AgCu$_2$Sn (space group Pmm2) | PET-OMat-S (machine-learned potential) | E$_f$ 0.1 eV per atom
HfSe$_8$Ti$_2$Zr (space group P2/m), 2D slab, 1L | LDA (remark: doubtful: it includes the strain energy of another functional's geometry) | E$_f$ -1.2 eV per atom
Bi$_3$SbSe$_6$, 2D slab | SevenNet-l3i5 (machine-learned potential) | E$_f$ -0.4 eV per atom
ZnCdO2 (space group P4/mmm) | r²SCAN | E$_f$ -1.3 eV per atom
In2SeS (space group R3m) | LDA (remark: doubtful: it includes the strain energy of another functional's geometry) | E$_f$ -0.5 eV per atom
Ge$_6$NbTa$_2$ (space group C222) | PET-MAD-S 1.6 (machine-learned potential) | E$_f$ -0.2 eV per atom
SnSi2 (space group I-4m2) | r²SCAN | E$_f$ 0.2 eV per atom
HfS$_2$Se$_2$Ti (space group P2/m), 2D slab, 1L | r²SCAN+D3(BJ) | E$_f$ -1.5 eV per atom
ZrTi2SnTe8 (space group P2/m) | PBE+D3(BJ) | E$_f$ -0.6 eV per atom
NbTiO4 (space group Cm) | PW91 (remark: doubtful: it includes the strain energy of another functional's geometry) | E$_f$ -2.9 eV per atom
In6N5P (space group P3m1) | PBE+D3 (remark: doubtful: it includes the strain energy of another functional's geometry) | E$_f$ 0.1 eV per atom
Ge$_6$SSe$_6$Sn$_2$Te (space group Cm) | LDA | E$_f$ -0.2 eV per atom
Al$_3$As$_3$In$_3$PSb$_2$ (space group P31m) | PBE (remark: doubtful: it includes the strain energy of another functional's geometry) | E$_f$ -0.3 eV per atom
TaPbSe2 (space group P-6m2) | AM05 (remark: doubtful: it includes the strain energy of another functional's geometry) | E$_f$ -0.6 eV per atom
BiSbSeTe$_2$ (space group Pm), 2D slab, 1L | PET-OMAD-S+D3(BJ) (machine-learned potential) | E$_f$ -0.1 eV per atom
Cd$_4$S$_3$Se$_2$Zn (space group Imm2) | LDA | E$_f$ -0.6 eV per atom
ordered Hf$_{0.125}$Zr$_{0.875}$C (space group C2/m) | r²SCAN+rVV10 (remark: doubtful: it includes the strain energy of another functional's geometry) | E$_f$ -1.1 eV per atom
Al$_2$PtTh (space group Cmcm) | PBEsol | E$_f$ -0.8 eV per atom
C$_3$HfTa$_2$ (space group Cmcm) | PET-OMat-S (machine-learned potential) | E$_f$ -0.8 eV per atom
half-Heusler PdSnZr | PBE (remark: doubtful: it includes the strain energy of another functional's geometry) | E$_f$ -0.7 eV per atom
Cl$_6$Mg$_2$Zn (space group C2/m) | PET-OMat-S+D3(BJ) (machine-learned potential) | E$_f$ -1.9 eV per atom
HfZrSi2O8 (space group I-4) | PBEsol (remark: doubtful: it includes the strain energy of another functional's geometry) | E$_f$ -3.2 eV per atom
α-GaGeTe, 2D slab, 1L | PBE+D3(BJ) | E$_f$ -0.2 eV per atom
Au3Cu3In2Sn (space group P3m1) | PBE+D3(BJ) | E$_f$ 0.0 eV per atom